Simulation summary

r²SCAN gives Rh3Sb2Te2 [P2_1/c] a g(E_F) of 0.41 per eV per atom. r2SCAN+rVV10 predicts that C16H24MgN2O8 [P-1] has a volume of 8.8 A^3/atom. r2SCAN+rVV10 gives C12H11NO3 [P-1] a distance between the nearest hydrogen and nitrogen atoms of 1.03 angstrom, a distance between the nearest carbon and hydrogen atoms of 1.08 angstrom, a distance between the nearest carbon and oxygen atoms of 1.22 angstrom and a shortest C–C distance of 1.33 angstrom. r2SCAN+rVV10 predicts that KHg2(SO3)Cl3 [Cmc2_1] has a density of states effective mass of holes of 8.3 m_e, a N_V (300 K) of 6e+20 per cm³ and an energy separation between the two highest valence bands of 0.00 eV.